Relaxed structures from a DFT study of Hf on Si's site near the interface of HfO2 on Si(001)

They can include metastable forms and reference structures, such as a clean host or a free molecule. Learned potentials proposed many of the starting structures, and made any amorphous part.

A periodic cell (H4Hf40O90Si103, charge -1, net moment 1 μB), relaxed in r2SCAN:
237
Lattice="10.8885 0 0 0 10.8885 0 -0.3885 -0.5417 31.6355" pbc="T T T"
O 1.422 9.355 0.055
O 1.162 4.144 0.269
Si 0.073 10.293 0.357
O 6.609 9.774 0.491
Si 2.355 3.048 0.575
Si 5.312 10.858 0.605
Si 10.849 5.198 0.664
Si 2.39 8.203 0.696
Si 7.43 3.165 0.824
Si 5.896 4.985 0.796
Hf 8.621 9.092 1.157
Si 1.149 1.241 1.662
Si 3.931 4.162 1.92
Si 3.888 9.498 1.925
Si 6.45 1.449 2.027
Si 9.307 4.019 1.964
Si 1.057 6.798 1.987
Si 6.837 6.86 1.951
Si 7.973 0.009 3.102
Si 10.446 8.24 3.091
Si 2.482 0.008 3.2
Si 10.72 2.578 3.162
Si 5.306 8.139 3.246
Si 2.534 5.486 3.267
Si 5.118 2.77 3.374
Si 8.073 5.432 3.384
Si 9.309 1.304 4.55
Si 1.17 4.023 4.537
Si 1.063 9.489 4.488
Si 3.817 1.32 4.649
Si 6.6 4.087 4.649
Si 3.897 6.824 4.619
Si 6.65 9.557 4.552
Si 9.417 6.825 4.668
Si 5.256 -0.029 5.941
Si 10.664 -0.038 5.921
Si 7.981 2.686 5.938
Si 2.476 8.183 5.902
Si 7.975 8.173 5.941
Si 2.488 2.704 5.977
Si 10.74 5.398 5.952
Si 5.239 5.452 5.989
Si 1.12 1.334 7.298
Si 6.615 1.331 7.313
Si 3.879 4.062 7.329
Si 9.343 4.057 7.287
Si 1.194 6.776 7.314
Si 6.615 6.828 7.307
Si 3.866 9.509 7.276
Si 9.327 9.507 7.325
Si 2.519 -0.011 8.626
Si 7.991 5.444 8.623
Si 7.967 -0.027 8.692
Si 5.257 2.697 8.674
Si 10.68 2.704 8.665
Si 2.54 5.428 8.704
Si 10.696 8.134 8.665
Si 5.225 8.156 8.653
Si 3.864 1.329 10.015
Si 9.339 1.352 10.031
Si 1.158 4.048 10.044
Si 6.643 4.094 9.987
Si 9.338 6.764 10.03
Si 1.192 9.507 9.997
Si 6.577 9.498 10.035
Si 3.921 6.785 10.051
Si 5.207 -0.025 11.39
Si 10.741 -0.004 11.35
Si 2.525 2.684 11.404
Si 8 2.759 11.356
Si 5.293 5.407 11.39
Si 10.704 5.417 11.413
Si 7.927 8.095 11.369
Si 2.547 8.16 11.374
Si 6.565 1.437 12.634
Si 9.338 9.499 12.596
Si 3.923 4.04 12.733
Si 1.228 6.776 12.731
Si 1.179 1.329 12.803
Si 9.352 4.065 12.803
Si 6.614 6.734 12.819
Si 3.869 9.492 12.798
Si 7.976 0.057 13.813
Si 10.677 8.152 13.965
Si 5.258 2.703 14.141
Si 2.636 5.422 14.104
Si 2.532 -0.024 14.2
Si -0.137 2.734 14.179
Si 7.988 5.375 14.216
Si 5.209 8.092 14.151
Si 6.68 9.599 15.155
Si 9.231 1.326 15.311
Si 9.467 6.765 15.422
Si 1.114 9.421 15.434
Si 1.308 4.096 15.526
Si 3.956 1.306 15.573
Si 6.589 4.024 15.614
Si 3.917 6.73 15.649
Si 8.113 8.345 16.431
Si 10.325 -0.283 16.556
Si 0.339 5.87 16.729
Si 1.979 7.626 16.671
Si 5.552 -0.013 16.751
Si 7.674 2.296 16.799
Si 2.913 2.968 16.897
Si 5.142 5.206 17.108
O 9.178 9.49 17.201
O 6.628 1.11 17.345
O 6.976 7.646 17.321
O 4.031 4.021 17.587
O 10.593 0.426 18.022
H 8.371 2.845 17.989
O 5.007 9.884 17.961
H 2.154 8.059 18.075
O -0.003 5.42 18.244
O 2.358 2.329 18.298
O 5.74 5.757 18.535
Hf 5.981 7.999 19.026
Hf 9.235 10.225 19.305
O 7.728 8.973 19.392
Hf 1 1.393 19.458
O 1.681 10.292 19.532
O 3.916 7.885 19.577
Hf 3.684 9.995 19.695
O 10.583 2.839 19.781
O 8.584 6.145 19.835
O 8.097 0.9 19.865
O 4.333 1.06 19.917
O 5.98 3.01 20.013
Hf 10.124 4.859 19.979
Hf 3.944 3.168 20.187
O 10.128 8.737 20.299
Hf 6.837 4.957 20.427
O 2.493 4.559 20.483
O 5.504 9.728 20.609
Hf 6.255 0.904 20.747
O 8.511 3.775 20.652
O 6.526 7.127 20.736
O 10.496 0.373 20.78
O 4.828 5.055 21.044
O 2.096 1.968 21.062
Hf 3.36 6.616 21.14
Hf 8.394 7.845 21.161
Hf 9.224 2.007 21.373
O 0.369 5.277 21.547
Hf 0.874 9.576 21.47
O 1.544 7.643 21.577
O 2.967 10.065 21.623
O 7.661 9.887 21.858
O 7.322 1.939 22.158
O 4.063 2.879 22.228
Hf 1.683 3.808 22.284
O 4.441 7.673 22.328
O 9.166 6.351 22.404
O 6.916 4.962 22.475
O 5.265 0.474 22.622
O -0.209 2.827 22.551
Hf 3.216 0.868 22.73
Hf 5.724 9.122 22.738
O 3.064 5.427 22.938
O 10.219 8.736 22.853
Hf 0.192 6.764 23.002
O 1.094 -0.238 23.242
Hf 5.045 4.518 23.218
O 7.437 7.963 23.225
O 9.233 0.779 23.385
O 2.058 2.257 23.675
Hf 8.647 9.757 23.703
Hf 7.863 6.01 24.002
Hf 0.227 1.479 24.081
Hf 6.812 1.489 24.07
O 0.893 5.033 24.06
O 1.677 7.715 24.348
O 6.062 3.261 24.367
O 6.708 10.353 24.393
O 3.33 -0.256 24.464
O 5.742 5.995 24.513
O 9.962 6.647 24.829
O 4.99 8.596 24.752
Hf 2.653 5.971 24.955
O 3.699 4.21 25.105
O 8.568 4.426 25.203
Hf 1.689 9.576 25.258
O 0.278 2.856 25.537
O 5.143 1.349 25.56
O 8.017 1.514 25.749
O 8.918 9.626 25.686
O 0.744 0.394 25.777
Hf 10.537 4.795 25.77
O 7.677 7.063 25.805
Hf 4.798 10.287 25.894
Hf 5.702 7.264 26.083
Hf 4.381 2.963 26.451
O 1.438 5.647 26.545
O 3.702 6.807 26.502
Hf 9.44 7.769 26.552
O 0.376 8.687 26.716
Hf 7.804 3.302 26.839
O 3.078 9.521 26.761
O 5.935 4.174 26.897
O 6.318 9.249 26.974
Hf 8.023 -0.1 27.264
O 9.788 3.377 27.344
Hf 0.503 1.818 27.362
O 2.516 2.707 27.37
O 9.909 5.988 27.504
O 9.839 0.481 27.84
O 4.516 0.375 27.939
O 7.098 1.719 27.993
Hf 2.356 6.652 28.122
O 6.262 6.703 28.099
O 8.858 8.851 28.206
O 1.466 0.224 28.494
O 7.843 4.321 28.728
Hf -0.016 9.735 28.663
O 4.742 2.956 28.793
O 3.702 5.305 28.752
Hf 3.196 9.927 28.826
Hf 5.855 4.87 28.893
Hf 10.097 4.611 29.025
O 1.728 8.455 28.968
O 4.564 8.567 29.012
O 0.532 2.964 29.096
Hf 6.597 8.475 29.053
O 6.984 -0.411 29.172
Hf 2.504 3.614 29.203
O 1.208 5.359 29.179
Hf 5.674 1.163 29.308
O 10.302 10.247 30.449
O 4.512 -0.04 30.701
O 2.751 2.416 30.77
O 5.532 4.797 30.833
O 7.668 7.853 30.804
O 9.759 5.114 30.907
H 7.198 2.227 30.975
H 2.7 6.935 31.225
Si 6.074 7.547 31.523

A periodic cell (H4Hf40O90Si103, charge +1, net moment 1 μB), relaxed in r2SCAN:
237
Lattice="10.8885 0 0 0 10.8885 0 -0.3885 -0.5417 31.6355" pbc="T T T"
Si 7.768 8.665 0.201
O 1.35 9.243 0.198
O 1.174 4.086 0.308
Si 0.114 10.287 0.431
Si 5.347 10.76 0.374
Si 2.394 3.015 0.526
Si 7.52 3.149 0.713
Si 5.871 4.892 0.673
Si 10.875 5.16 0.655
Si 2.469 8.148 0.677
Si 1.213 1.223 1.684
Si 6.528 1.356 1.824
Si 3.987 9.483 1.847
Si 4.011 4.047 1.907
Si 6.718 6.691 1.874
Si 9.332 4.004 1.951
Si 1.25 6.658 1.964
Hf 8.448 8.463 2.692
Si 8.04 0.078 3.069
Si 2.608 -0.016 3.167
Si 10.761 2.566 3.155
Si 5.351 8.116 3.216
Si 5.266 2.662 3.29
Si 2.678 5.384 3.276
Si 0.04 8.111 3.281
Si 8.091 5.425 3.352
Si 1.259 3.967 4.529
Si 3.926 1.299 4.618
Si 9.388 1.287 4.571
Si 6.678 4.026 4.635
Si 3.996 6.774 4.628
Si 1.306 9.516 4.616
Si 6.693 9.555 4.565
Si 9.532 6.755 4.689
Si 10.757 -0.056 5.935
Si 8.079 8.156 5.939
Si 5.316 -0.033 5.969
Si 2.582 2.661 5.97
Si 8.071 2.664 5.955
Si -0.041 5.32 5.977
Si 5.325 5.391 5.982
Si 2.635 8.137 5.974
Si 1.214 1.308 7.308
Si 6.702 1.312 7.324
Si 3.948 4.03 7.333
Si 9.425 4.02 7.316
Si 1.272 6.749 7.325
Si 6.703 6.776 7.288
Si 3.988 9.473 7.331
Si 9.418 9.493 7.333
Si 2.598 -0.044 8.641
Si 8.075 5.417 8.633
Si 8.044 -0.054 8.702
Si 5.322 2.667 8.68
Si 10.771 2.671 8.683
Si 2.609 5.391 8.712
Si 5.342 8.115 8.674
Si 10.766 8.103 8.675
Si 3.93 1.304 10.027
Si 9.411 1.328 10.039
Si 6.706 4.071 9.987
Si 9.406 6.741 10.045
Si 1.258 9.48 10.004
Si 1.229 4.024 10.064
Si 3.992 6.757 10.05
Si 6.662 9.471 10.057
Si 5.268 -0.055 11.396
Si -0.086 -0.031 11.358
Si 2.588 2.656 11.418
Si 8.06 2.734 11.357
Si -0.124 5.391 11.425
Si 5.35 5.377 11.395
Si 2.61 8.131 11.376
Si 7.998 8.067 11.389
Si 6.615 1.417 12.637
Si 9.397 9.48 12.608
Si 3.977 4.018 12.742
Si 1.282 6.757 12.738
Si 1.232 1.305 12.811
Si 9.4 4.043 12.809
Si 6.663 6.71 12.825
Si 3.918 9.469 12.803
Si 8.017 0.031 13.816
Si -0.16 8.134 13.974
Si 5.306 2.681 14.149
Si 2.679 5.398 14.106
Si 2.577 -0.048 14.208
Si -0.095 2.708 14.179
Si 8.028 5.349 14.222
Si 5.251 8.066 14.152
Si 6.706 9.584 15.158
Si 9.262 1.309 15.306
Si 9.494 6.756 15.419
Si 1.15 9.408 15.448
Si 1.334 4.081 15.522
Si 3.987 1.296 15.576
Si 6.623 4.008 15.625
Si 3.947 6.713 15.648
Si 8.13 8.328 16.44
Si 10.344 10.588 16.56
Si 0.359 5.856 16.722
Si 2.007 7.604 16.671
Si 5.572 -0.026 16.755
Si 7.708 2.276 16.802
Si 2.926 2.953 16.899
Si 5.158 5.192 17.108
O 9.197 9.472 17.199
O 6.663 1.087 17.335
O 6.987 7.637 17.325
O 4.043 4.01 17.577
O 10.582 0.433 18.015
H 8.413 2.817 17.989
O 5.004 9.881 17.96
H 2.18 8.03 18.076
O -0.008 5.409 18.228
O 2.355 2.323 18.295
O 5.737 5.756 18.533
Hf 5.962 8.002 19.022
Hf 9.213 10.24 19.296
O 7.696 8.997 19.394
Hf 0.978 1.402 19.456
O 1.652 10.295 19.531
O 3.893 7.887 19.564
Hf 3.655 9.997 19.695
O 10.559 2.844 19.779
O 8.563 6.161 19.83
O 8.069 0.908 19.871
O 4.311 1.059 19.922
O 5.954 3.018 20.01
Hf 10.096 4.865 19.962
Hf 3.923 3.169 20.184
O 10.097 8.75 20.285
Hf 6.809 4.961 20.427
O 2.458 4.554 20.47
O 8.483 3.784 20.642
O 5.463 9.724 20.614
O 6.501 7.137 20.737
O 10.467 0.384 20.775
Hf 6.23 0.892 20.758
O 4.792 5.063 21.036
O 2.065 1.967 21.067
Hf 3.31 6.616 21.118
Hf 8.37 7.855 21.152
Hf 9.186 2.018 21.37
O 0.329 5.287 21.535
Hf 0.834 9.586 21.465
O 1.497 7.653 21.567
O 2.925 10.078 21.628
O 7.592 9.923 21.871
O 7.279 1.955 22.162
O 4.029 2.883 22.227
Hf 1.64 3.814 22.27
O 4.395 7.668 22.308
O 9.114 6.353 22.399
O -0.246 2.837 22.55
O 6.877 4.952 22.478
O 5.221 0.476 22.634
Hf 3.179 0.884 22.724
Hf 5.672 9.114 22.726
O 10.147 8.741 22.825
O 3.01 5.439 22.919
Hf 0.135 6.776 22.985
Hf 4.995 4.532 23.201
O 7.393 7.979 23.227
O 1.027 -0.249 23.265
O 9.191 0.791 23.381
O 2.015 2.265 23.676
Hf 8.594 9.774 23.691
Hf 7.808 6.024 23.992
Hf 0.181 1.494 24.08
Hf 6.758 1.503 24.068
O 0.837 5.054 24.051
O 1.603 7.74 24.338
O 5.986 3.27 24.393
O 6.646 10.37 24.432
O 3.256 -0.24 24.476
O 5.69 6.007 24.485
O 4.926 8.604 24.722
O 9.905 6.674 24.823
Hf 2.588 6.001 24.932
O 3.635 4.245 25.076
O 8.522 4.442 25.193
Hf 1.612 9.596 25.241
O 0.215 2.876 25.535
O 5.089 1.356 25.552
O 7.98 1.538 25.743
O 8.848 9.64 25.68
O 0.684 0.417 25.801
Hf 10.49 4.822 25.754
O 7.612 7.058 25.824
Hf 4.749 10.293 25.851
Hf 5.631 7.265 26.057
Hf 4.339 3 26.391
O 1.383 5.667 26.537
O 3.627 6.842 26.478
Hf 9.368 7.785 26.546
O 0.313 8.722 26.739
Hf 7.761 3.319 26.81
O 3.013 9.502 26.762
O 5.894 4.207 26.874
O 6.183 9.212 27.017
Hf 7.985 -0.097 27.266
O 2.463 2.71 27.338
Hf 0.433 1.845 27.356
O 9.735 3.401 27.351
O 9.861 6.013 27.498
O 4.445 0.356 27.898
O 9.774 0.516 27.886
O 7.046 1.741 27.976
Hf 2.291 6.687 28.103
O 6.064 6.749 28.083
O 8.847 8.925 28.176
O 1.369 0.232 28.57
O 4.687 2.981 28.747
O 7.789 4.359 28.723
O 3.633 5.319 28.695
Hf -0.123 9.711 28.67
Hf 5.815 4.908 28.843
Hf 3.065 9.954 28.759
Hf 10.043 4.646 29.008
O 1.603 8.476 28.997
O 6.899 -0.402 29.135
O 0.488 2.997 29.094
Hf 2.462 3.643 29.143
Hf 6.307 8.528 29.081
Hf 5.588 1.191 29.226
O 1.157 5.388 29.175
O 4.334 8.488 29.224
O 7.54 7.475 30.384
O 4.385 0.043 30.634
O 10.139 10.048 30.561
O 2.755 2.438 30.725
O 5.376 4.86 30.787
H 7.389 2.259 30.889
O 9.769 5.097 30.934
H 2.731 6.957 31.141
O 6.065 9.103 31.439

A periodic cell (H4Hf40O90Si103, charge +1, net moment 1 μB), relaxed in r2SCAN:
237
Lattice="10.8885 0 0 0 10.8885 0 -0.3885 -0.5417 31.6355" pbc="T T T"
O 1.497 9.264 0.018
O 6.725 9.713 0.092
O 1.287 4.218 0.267
Si 7.772 8.416 0.284
Si 0.071 10.019 0.304
Si 2.498 3.153 0.551
Si 0.055 5.241 0.645
Si 5.609 10.849 0.558
Si 5.961 5.017 0.735
Si 2.577 8.208 0.678
Si 7.583 3.224 0.801
Si 1.349 1.417 1.717
Si 4.087 4.151 1.943
Si 6.833 6.865 1.909
Si 4.061 9.575 1.862
Si 6.669 1.457 2.013
Si 9.418 4.085 1.98
Si 1.272 6.776 1.972
Hf 10.585 10.657 2.814
Si 8.036 0.013 3.202
Si 2.689 0.06 3.219
Si 10.836 2.704 3.248
Si 10.764 8.12 3.24
Si 5.388 8.184 3.233
Si 2.681 5.461 3.286
Si 8.16 5.539 3.331
Si 5.282 2.738 3.358
Si 1.296 4.083 4.623
Si 6.71 4.148 4.614
Si 4.019 6.841 4.623
Si 1.347 9.51 4.631
Si 6.728 9.556 4.607
Si 3.957 1.37 4.698
Si 9.386 1.402 4.664
Si 9.495 6.847 4.72
Si 5.35 -0.014 5.984
Si 10.785 -0.005 5.973
Si 2.606 2.737 6.021
Si 8.035 2.782 6.006
Si -0.061 5.433 6.005
Si 5.349 5.473 6.001
Si 2.661 8.149 6.018
Si 8.067 8.202 5.987
Si 1.238 1.37 7.338
Si 6.696 1.36 7.346
Si 9.441 4.097 7.348
Si 6.71 6.84 7.339
Si 3.983 4.101 7.361
Si 1.267 6.801 7.374
Si 3.99 9.54 7.354
Si 9.42 9.534 7.357
Si 2.599 0 8.672
Si 8.055 0.004 8.718
Si 5.333 2.72 8.71
Si 10.766 2.719 8.701
Si 2.623 5.444 8.739
Si 8.068 5.466 8.671
Si 5.329 8.163 8.702
Si 10.77 8.163 8.713
Si 3.932 1.353 10.048
Si 6.711 4.114 10.021
Si 1.259 9.532 10.038
Si 9.412 1.377 10.062
Si 1.233 4.068 10.076
Si 3.991 6.806 10.083
Si 9.405 6.79 10.07
Si 6.662 9.523 10.067
Si -0.092 0.013 11.381
Si 5.265 -0.014 11.412
Si 2.583 2.697 11.436
Si 8.057 2.771 11.383
Si -0.127 5.428 11.439
Si 5.347 5.417 11.418
Si 7.987 8.111 11.405
Si 2.603 8.171 11.401
Si 9.389 9.518 12.622
Si 6.609 1.452 12.652
Si 1.226 1.345 12.829
Si 3.973 4.055 12.759
Si 9.398 4.079 12.824
Si 6.657 6.747 12.843
Si 1.276 6.789 12.754
Si 3.915 9.505 12.818
Si 8.005 0.062 13.828
Si 10.714 8.16 13.981
Si 2.67 5.428 14.121
Si 2.566 -0.019 14.217
Si -0.106 2.739 14.195
Si 5.295 2.708 14.16
Si 8.018 5.376 14.233
Si 5.237 8.094 14.166
Si 6.694 9.609 15.162
Si 9.248 1.338 15.318
Si 9.485 6.777 15.424
Si 1.14 9.431 15.449
Si 1.326 4.106 15.532
Si 3.977 1.317 15.583
Si 6.613 4.028 15.634
Si 3.935 6.739 15.663
Si 8.108 8.337 16.434
Si 10.325 10.601 16.549
Si 0.349 5.878 16.726
Si 1.992 7.63 16.678
Si 5.556 -0.012 16.758
Si 7.689 2.293 16.817
Si 2.911 2.966 16.903
Si 5.142 5.203 17.108
O 9.178 9.482 17.189
O 6.643 1.103 17.346
O 6.962 7.64 17.311
O 4.029 4.021 17.588
O 10.56 0.437 18.009
H 8.388 2.834 18.007
O 4.984 9.882 17.951
H 2.149 8.064 18.082
O -0.019 5.417 18.227
O 2.35 2.325 18.302
O 5.729 5.757 18.534
Hf 5.945 7.988 19.017
Hf 9.196 10.221 19.279
Hf 0.958 1.383 19.44
O 7.682 8.976 19.383
O 3.871 7.86 19.546
O 1.627 10.274 19.507
Hf 3.627 9.968 19.672
O 10.539 2.825 19.766
O 8.531 6.141 19.804
O 8.047 0.882 19.857
O 4.279 1.032 19.918
Hf 10.064 4.844 19.939
O 5.928 2.993 19.984
Hf 3.897 3.145 20.149
O 10.084 8.721 20.251
O 2.429 4.524 20.449
Hf 6.782 4.941 20.406
O 8.454 3.759 20.617
O 5.438 9.697 20.591
Hf 6.204 0.87 20.737
O 6.481 7.128 20.742
O 10.447 0.359 20.763
O 4.764 5.035 21.008
O 2.038 1.937 21.052
Hf 3.277 6.578 21.089
Hf 8.359 7.831 21.139
Hf 9.16 1.996 21.347
Hf 0.806 9.545 21.435
O 0.3 5.248 21.511
O 1.464 7.614 21.541
O 2.892 10.05 21.607
O 7.565 9.881 21.857
O 7.258 1.93 22.137
O 4.008 2.848 22.197
Hf 1.608 3.772 22.244
O 4.354 7.634 22.282
O 9.076 6.304 22.372
O -0.276 2.796 22.539
O 6.844 4.918 22.452
O 5.209 0.445 22.61
Hf 3.175 0.86 22.687
Hf 5.649 9.062 22.695
O 10.097 8.689 22.783
O 2.981 5.39 22.893
Hf 0.098 6.727 22.959
Hf 4.969 4.486 23.178
O 7.369 7.942 23.23
O 0.976 -0.327 23.262
O 9.155 0.757 23.37
O 1.986 2.213 23.646
Hf 8.566 9.735 23.672
Hf 6.752 1.478 24.047
O 0.798 4.998 24.017
Hf 7.765 5.978 23.97
Hf 0.157 1.443 24.06
O 1.569 7.678 24.305
O 3.239 -0.265 24.44
O 5.984 3.241 24.357
O 6.607 10.343 24.422
O 5.642 5.97 24.456
O 4.897 8.562 24.685
O 9.859 6.617 24.791
Hf 2.555 5.929 24.892
O 3.607 4.181 25.06
O 8.483 4.388 25.161
Hf 1.591 9.551 25.166
O 5.078 1.34 25.55
O 0.184 2.816 25.516
O 7.954 1.501 25.728
Hf 10.441 4.755 25.721
O 8.805 9.581 25.654
O 0.68 0.366 25.782
O 7.559 6.977 25.828
Hf 4.761 10.265 25.796
Hf 5.577 7.223 26.04
Hf 4.304 2.958 26.411
O 1.34 5.563 26.486
O 3.574 6.772 26.451
Hf 9.317 7.719 26.507
O 0.27 8.667 26.672
O 3.02 9.416 26.677
Hf 7.715 3.289 26.802
O 5.856 4.185 26.865
O 6.14 9.169 26.984
Hf 7.954 -0.125 27.238
Hf 0.403 1.796 27.34
O 2.421 2.654 27.339
O 9.701 3.347 27.329
O 9.843 5.957 27.474
O 4.405 0.323 27.9
O 9.762 0.44 27.852
O 7.067 1.721 27.979
Hf 2.204 6.56 28.042
O 5.935 6.742 28.078
O 8.802 8.841 28.142
O 1.349 0.153 28.551
Hf -0.146 9.626 28.578
Hf 3.021 9.86 28.614
O 4.663 2.95 28.726
O 7.759 4.352 28.701
O 3.581 5.261 28.702
Hf 5.771 4.889 28.855
O 1.609 8.361 28.881
Hf 9.988 4.586 28.998
O 6.914 -0.435 29.081
O 0.44 2.916 29.094
Hf 6.335 8.503 29.079
Hf 5.582 1.154 29.225
Hf 2.419 3.573 29.152
O 1.102 5.298 29.152
O 4.417 8.693 29.422
O 7.353 7.321 30.403
O 10.078 9.829 30.465
O 2.776 2.398 30.734
O 5.403 4.826 30.804
O 4.771 0.272 30.881
O 9.78 5.099 30.924
H 7.433 2.286 30.99
H 2.894 6.925 31.231

A periodic cell (H4Hf40O90Si103, charge +2), relaxed in r2SCAN:
237
Lattice="10.8885 0 0 0 10.8885 0 -0.3885 -0.5417 31.6355" pbc="T T T"
O 1.614 9.407 0.013
O 1.282 4.235 0.274
Si 7.35 8.273 0.323
O 6.694 9.735 0.313
Si 0.166 10.119 0.294
Si 5.569 0.046 0.642
Si 2.494 3.173 0.553
Si 0.056 5.272 0.625
Si 5.95 5.002 0.719
Si 2.613 8.277 0.684
Si 7.601 3.249 0.805
Si 1.354 1.458 1.748
Si 1.269 6.83 1.937
Si 4.046 9.629 1.926
Si 9.429 4.12 1.981
Si 4.074 4.178 1.951
Si 6.752 6.813 2.036
Si 6.677 1.522 2.057
Hf 10.592 10.691 2.822
Si 8.042 0.039 3.193
Si 10.757 8.15 3.232
Si 2.671 0.1 3.268
Si 10.833 2.74 3.263
Si 2.671 5.513 3.27
Si 5.362 8.245 3.302
Si 5.273 2.787 3.386
Si 8.193 5.535 3.383
Si 1.301 4.124 4.623
Si 4 6.862 4.649
Si 1.331 9.534 4.649
Si 6.746 9.602 4.634
Si 3.956 1.411 4.726
Si 9.393 1.425 4.673
Si 6.7 4.174 4.651
Si 9.508 6.891 4.74
Si 5.35 0.02 6.003
Si 10.781 0.021 5.992
Si 2.603 2.779 6.036
Si 8.033 2.797 6.022
Si -0.059 5.459 6.016
Si 5.343 5.506 6.028
Si 2.65 8.177 6.039
Si 8.072 8.233 6.008
Si 1.239 1.4 7.347
Si 6.693 1.385 7.369
Si 3.98 4.13 7.383
Si 9.442 4.119 7.355
Si 1.263 6.825 7.393
Si 6.71 6.872 7.355
Si 3.989 9.568 7.365
Si 9.42 9.562 7.378
Si 2.598 0.028 8.682
Si 8.052 0.028 8.736
Si 5.329 2.746 8.727
Si 10.763 2.741 8.711
Si 8.066 5.487 8.679
Si 5.325 8.19 8.716
Si 10.768 8.187 8.729
Si 2.62 5.469 8.757
Si 6.712 4.136 10.031
Si 1.261 9.555 10.047
Si 3.93 1.374 10.061
Si 9.412 1.399 10.074
Si 1.231 4.088 10.088
Si 3.991 6.83 10.096
Si 9.404 6.809 10.08
Si 6.659 9.545 10.081
Si -0.092 0.033 11.389
Si 5.261 0.005 11.423
Si 2.58 2.716 11.446
Si 8.056 2.791 11.391
Si -0.13 5.446 11.448
Si 5.346 5.437 11.427
Si 7.984 8.127 11.414
Si 2.602 8.192 11.41
Si 9.389 9.534 12.626
Si 6.608 1.47 12.657
Si 1.224 1.361 12.837
Si 3.973 4.072 12.765
Si 9.397 4.095 12.832
Si 1.276 6.805 12.759
Si 3.913 9.522 12.826
Si 6.656 6.763 12.852
Si 8.004 0.078 13.829
Si 10.712 8.172 13.983
Si 2.67 5.443 14.126
Si 2.564 -0.004 14.222
Si 5.293 2.721 14.165
Si -0.109 2.753 14.202
Si 8.016 5.388 14.239
Si 5.234 8.108 14.172
Si 6.694 9.621 15.16
Si 9.244 1.351 15.322
Si 9.487 6.785 15.425
Si 1.141 9.441 15.448
Si 1.327 4.117 15.534
Si 3.977 1.326 15.585
Si 6.613 4.035 15.637
Si 3.935 6.751 15.67
Si 8.105 8.342 16.427
Si 10.322 -0.281 16.542
Si 0.351 5.888 16.726
Si 1.991 7.642 16.681
Si 5.555 -0.006 16.758
Si 7.685 2.299 16.824
Si 2.912 2.974 16.904
Si 5.142 5.207 17.108
O 9.176 9.488 17.181
O 6.956 7.642 17.298
O 6.637 1.109 17.352
O 4.029 4.026 17.596
O 4.983 9.881 17.945
O 10.56 0.437 18.004
H 8.384 2.84 18.013
H 2.142 8.081 18.084
O -0.014 5.417 18.225
O 2.359 2.326 18.305
O 5.737 5.757 18.533
Hf 5.95 7.981 19.012
Hf 9.201 10.208 19.269
Hf 0.96 1.369 19.428
O 7.692 8.959 19.375
O 3.873 7.845 19.538
O 1.627 10.261 19.496
Hf 3.625 9.95 19.657
O 8.05 0.866 19.845
O 10.546 2.814 19.765
O 8.528 6.13 19.791
O 4.271 1.016 19.917
Hf 10.064 4.832 19.926
O 5.927 2.977 19.962
Hf 3.895 3.131 20.119
O 10.095 8.704 20.232
O 2.43 4.507 20.44
Hf 6.783 4.931 20.387
O 8.453 3.745 20.596
O 5.442 9.684 20.575
Hf 6.202 0.866 20.714
O 6.484 7.126 20.746
O 10.45 0.345 20.757
O 2.04 1.92 21.044
O 4.766 5.017 20.993
Hf 3.277 6.556 21.071
Hf 8.372 7.814 21.125
Hf 9.162 1.985 21.329
Hf 0.806 9.523 21.419
O 0.302 5.225 21.5
O 1.464 7.593 21.534
O 2.889 10.034 21.596
O 7.577 9.85 21.846
O 7.258 1.92 22.114
O 4.019 2.823 22.177
Hf 1.607 3.746 22.227
O 4.35 7.612 22.269
O 6.845 4.897 22.434
O 9.079 6.274 22.358
O -0.277 2.772 22.536
O 5.223 0.424 22.599
Hf 3.19 0.846 22.66
Hf 5.659 9.028 22.66
O 10.089 8.655 22.762
O 2.986 5.361 22.879
Hf 0.1 6.702 22.944
Hf 4.974 4.451 23.154
O 7.374 7.916 23.229
O 0.956 -0.371 23.264
O 9.141 0.74 23.368
O 1.989 2.178 23.631
Hf 8.57 9.709 23.66
Hf 7.768 5.952 23.948
Hf 0.159 1.412 24.044
Hf 6.764 1.453 24.018
O 0.8 4.969 24.003
O 6.008 3.219 24.344
O 1.568 7.646 24.303
O 3.235 -0.293 24.419
O 5.636 5.939 24.437
O 6.614 10.321 24.417
O 4.903 8.534 24.661
O 9.861 6.588 24.779
Hf 2.556 5.893 24.87
O 3.608 4.14 25.041
O 8.485 4.362 25.147
Hf 1.595 9.525 25.144
O 5.076 1.319 25.519
O 0.188 2.782 25.508
O 8.82 9.555 25.649
O 7.962 1.477 25.72
Hf 10.443 4.72 25.701
O 0.683 0.334 25.778
O 7.556 6.944 25.817
Hf 4.766 10.244 25.755
Hf 5.569 7.186 26.001
Hf 4.296 2.923 26.391
O 3.576 6.731 26.439
O 1.341 5.516 26.469
Hf 9.316 7.684 26.488
O 0.272 8.63 26.684
O 3.036 9.376 26.656
Hf 7.708 3.269 26.775
O 5.84 4.152 26.854
O 6.156 9.154 26.95
Hf 7.964 -0.129 27.205
Hf 0.406 1.764 27.324
O 2.423 2.62 27.334
O 9.694 3.309 27.319
O 9.846 5.922 27.46
O 9.769 0.398 27.848
O 4.403 0.308 27.881
O 7.055 1.704 27.957
Hf 2.193 6.518 28.017
O 5.947 6.708 28.057
O 8.781 8.787 28.143
O 1.359 0.105 28.542
Hf -0.139 9.585 28.561
Hf 3.033 9.817 28.584
O 4.665 2.929 28.75
O 7.75 4.332 28.688
O 3.575 5.236 28.7
Hf 5.759 4.855 28.833
O 1.639 8.316 28.881
Hf 9.985 4.551 28.978
Hf 6.392 8.496 28.965
O 6.937 -0.447 29.072
O 0.439 2.879 29.086
Hf 2.414 3.544 29.141
O 1.097 5.261 29.142
Hf 5.583 1.124 29.207
O 4.507 8.739 29.417
O 7.315 7.36 30.474
O 10.088 9.794 30.465
O 2.772 2.396 30.745
O 5.429 4.886 30.808
O 4.81 0.298 30.916
O 9.768 5.098 30.904
H 7.463 2.3 31.005
H 2.953 6.996 31.25
